rev-vdW-DF2//r2SCAN+rVV10 gives the etch step (*Si)2(*SiCl)SiCl + Cl(g) → Si-Cl-Si, with the radical bridging the two atoms whose bond has parted (Cl• breaking the Si-Si dimer bond; doped with P; P in place of a subsurface Si, two bonds from the site) on Si(100)(2×1)-Cl, one Cl atop each dimer atom (1.18 nm² surface cell) (remark: not checked against measurements; a structure isn't fully relaxed; without the halogen atom's spin-orbit coupling) a ΔE from the separated reactants to the product of -1.33 eV.
optB88-vdW//rev-vdW-DF2 predicts that Si2H6* → 2 SiH3* on Cl-precovered Ir(111) (7.8 Cl/nm²) (surface cell area 1.03 nm²) (remark: not checked against measurements; the layer rearranges into a higher form than its reference, and a lower one may exist; a pose with a barely broken bond is lower; an adsorbed state may be short-lived; it may split as it lands; a bond is so stretched that an adsorbate may be little more than its pieces; the search may have missed a lower arrangement of the layer) has a reaction energy for separately adsorbed reactants and products of -1.92 eV.
rev-vdW-DF2 predicts that the reaction CHC* → CH* + C* on Mo/Si-terminated tetragonal MoSi2(110) (remark: not checked against measurements) has a reaction energy for separately adsorbed reactants and products of -0.96 eV.
rev-vdW-DF2 predicts that the elementary step CH2CH(O)CCH* + O* → CHCCH(CH)O* + OH* on Rh(100) (remark: not checked against measurements) has a reaction energy for separately adsorbed reactants and products of -0.05 eV.
rev-vdW-DF2 gives *SiH2N(C(CH3)(NCH3))(CH3) → *Me-amd + *SiH2 over Co(0001) (Me-amd: N,N'-dimethylacetamidinate) (remark: not checked against measurements) a reaction energy for separately adsorbed reactants and products of 0.01 eV.
optB88-vdW//rev-vdW-DF2 gives the surface dissociation step Al(CH3)2F* + * → Al(CH3)2* + F* on Al/Ru-terminated RuAl(110) (remark: this method puts whole depositions too far uphill) a reaction energy for separately adsorbed reactants and products of 0.59 eV.
HSE06-D3(BJ)//r2SCAN+rVV10 predicts that the etch step (*Ge)SiF3 → *GeF + SiF2(g) (SiF2 leaving) on Ge(111):H (1 H per top Ge) (1.25 nm² surface cell) (remark: r2SCAN+rVV10 missed its lab check on desorption) has a reaction energy for infinitely separated products of 3.11 eV and a desorption energy of the gas-phase product of 0.41 eV.
PBE0-D3(BJ) on r2SCAN+rVV10 geometries gives the reaction Si-O + CH3OH → Si-OCH3 + H-O of one molecule with one Si-O bond in amorphous phosphosilicate with a 1:8 phosphorus-to-silicon atom ratio (represented by Si32P4O74) (on average for 3 bonds taken as representative) (remark: the same calculation in r2SCAN+rVV10 missed its lab check on reaction energies; the glass is a bond-switching model) an energy of reaction from the separated gas molecule and glass, negative when energetically favored of 0.74 eV.
optB88-vdW//rev-vdW-DF2 predicts that the reaction NiCp(NO)* + H* → Ni(NO)* + CpH* on Ni(111) (remark: this method puts whole depositions too far uphill; a ligand is bound by another atom than usual) has a reaction energy for separately adsorbed reactants and products of 0.57 eV.
r2SCAN+rVV10//rev-vdW-DF2 gives AlClI(ads) → AlCl(ads) + I(ads) on Al-terminated Ni2Al3(10-11) (remark: this method puts whole depositions too far uphill) a reaction energy for separately adsorbed reactants and products of -0.67 eV.
RPBE//r2SCAN+rVV10 gives the reaction NMe2* + H* → HNMe2 (ligand's removal by adsorbed hydrogen; following HNMe2 → NMe2* + H*) on bare Pt(111) (1.07 nm² cell) (remark: not checked against measurements; its electronic state is in doubt) an energy of reaction to the separated products of -0.49 eV, a ΔE_rxn (adsorbed products, before desorption) of -0.92 eV and a desorption energy of the gaseous product of 0.43 eV.
rev-vdW-DF2 on r2SCAN+rVV10 geometries gives the reaction P-O + HCl → P-Cl + H-O of one molecule with one P-O bond in amorphous Si28B6P4O75 (BPSG, 3 B : 2 P : 14 Si) (for cleavage of an individual 1.57 Å P–O bond chosen for a low-lying transition state, target P bearing 4 O, departing O shared by 1 P and 1 Si, bridging angle 151°) (remark: the same calculation in r2SCAN+rVV10 missed its lab check on reaction energies; the glass is a bond-switching model) an energy of reaction from the separated gas molecule and glass, negative when energetically favored of -0.10 eV.